{"compound": "In2Al3P5", "space_group": "R3m", "system": "+1% biaxial strain in the (0001) plane", "method": "PBEsol", "relative change in the (0001) interplanar spacing [%]": -0.566}
{"compound": "monoclinic ordered CdSnAs₀.₅Sb₁.₅", "space_group": "C2, No. 5", "system": "under biaxial strain of -2.25% in the (100) plane", "method": "r2SCAN", "atomic volume [Å^3/atom]": 33}
{"compound": "trigonal RbMgCrF₆", "space_group": "P312, No. 149", "method": "PET-OMat-S (machine-learned potential)", "atomic volume [Å^3/atom]": 17}
{"compound": "Ca3SeO6", "space_group": "R-3", "method": "HSE06+BSE", "binding energy of the lowest zero-momentum exciton [eV]": 1.656, "n(589 nm) with excitonic effects": 1.934}
{"compound": "trigonal MnNiTe₂O₈", "space_group": "P3̄m1, No. 164", "method": "mTASK", "net spin moment [μB/atom]": 0.2}
{"compound": "Ti₂ZnN MAX phase", "system": "shear strain of +2.25% between the [0001] and [112̄0] directions", "method": "SevenNet-0 (machine-learned potential)", "ΔE vs. the undeformed cell [meV/atom]": 1.101, "stress in shear [GPa]": 1.202}
{"compound": "trigonal AlRu₂MoN₄", "space_group": "P3m1, No. 156", "method": "v2-sregTM", "average DOS within approximately ±0.2 eV of the Fermi level [states/eV per atom]": 0.447}
{"compound": "tetragonal Ti₄TaAl₅", "space_group": "P4/mmm, No. 123", "system": "(001)-plane biaxial strain: +1.6%, cell clamped out of plane", "method": "PBEsol", "average DOS within approximately ±0.2 eV of the Fermi level [states/eV per atom]": 0.831, "ΔE vs. the undeformed cell [meV/atom]": 6.755, "avg. in-plane stress (+ = tension) [GPa]": 4.460}